Simulation summary

Task: estimate the DFT-r2SCAN result for Ta3ZnC2 [P63/mmc].
Answer: Fermi-level DOS including spin-orbit effects 0.39 per eV per atom and SOC-corrected cohesive energy 7.06 eV atom⁻¹

Task: estimate the DFT-r2SCAN result for Ga2PtZr2 [P4/mbm].
Answer: Fermi-level DOS including spin-orbit effects 0.30 per eV per atom

Task: estimate the DFT-r2SCAN result for AlAuPdSc [F-43m].
Answer: Fermi-level DOS including spin-orbit effects 0.45 per eV per atom

Task: estimate the DFT-r2SCAN result for YScAu4Zn2 [R-3m].
Answer: Fermi-level DOS including spin-orbit effects 0.42 per eV per atom

Q: What does DFT-r2SCAN give for Au11CaCu [C2/m]?
A: The Fermi-level DOS including spin-orbit effects is 0.27 per eV per atom.

Task: estimate the DFT-r2SCAN result for HfRh4Ga3 [P4/mmm].
Answer: Fermi-level DOS including spin-orbit effects 0.36 per eV per atom

Q: What does DFT-r2SCAN give for Na2PaPuS4 [P2/m]?
A: The Fermi-level DOS including spin-orbit effects is 0.36 per eV per atom.

Q: What does DFT-r2SCAN give for IrLa6Ni2 [P21/c]?
A: The Fermi-level DOS including spin-orbit effects is 0.92 per eV per atom and the SOC-corrected cohesive energy is 4.61 eV atom⁻¹.

Task: estimate the DFT-r2SCAN result for Hf5Fe4In [P4/mmm].
Answer: Fermi-level DOS including spin-orbit effects 0.48 per eV per atom

Task: estimate the r²SCAN+rVV10 result for SbSe4Ta [C2/m].
Answer: Fermi-level DOS including spin-orbit effects 0.17 per eV per atom

Task: estimate the r²SCAN+rVV10 result for AcCl4Eu [C2/c].
Answer: Fermi-level DOS including spin-orbit effects 0.10 per eV per atom

Task: estimate the DFT-r2SCAN result for RhTa2Ti8 [C2/m].
Answer: Fermi-level DOS including spin-orbit effects 1.01 per eV per atom and SOC-corrected cohesive energy 5.37 eV atom⁻¹